Simulation summary

| Crystal | Symmetry | Theory | Volume [Å³/atom] |
|---|---|---|---|
| In2Ga2Te2SeS | #8 | MACE-MPA-0+D3(BJ) (machine-learned potential) | 29.0 |